r²SCAN run on PdCu2Al (space group F-43m), (110) surface, 8.3 Å film (remark: doubtful) finished: DOS near EF (about ±0.2 eV) = 0.281 states/eV per atom
SG4 run on hexagonal Sr₂Pt₃Zn₆ (space group P6̄2m), (101̄0) slab, 6.7 Å film (remark: doubtful) finished: DOS near EF (about ±0.2 eV) = 0.423 states/eV per atom
HSE06 run on tetragonal LuPb₂ (space group I4/mmm), (100) slab, 5.8 Å film finished: DOS near EF (about ±0.2 eV) = 0.727 states/eV per atom
r²SCAN run on Ba2Fe2OSe2F2 (space group I4/mmm) finished: DOS near EF (about ±0.2 eV) = 0.235 states/eV per atom, spin polarization ratio near the Fermi energy = -99.98 %, highest spin magnetic moment among all atomic sites = 3.468 μB